First-principles data

Q: What does DFT (r2SCAN) give for Ti2WSn (P4/mmm)?
A: The ε″ (interband, 0.5 eV) is 42, the ε″ (interband, 0.75 eV) is 36, the ε″ (interband, 1 eV) is 31, the ε″ (interband, 1.25 eV) is 33, the ε″ (interband, 1.5 eV) is 32 and the ε″ (interband, 2 eV) is 26.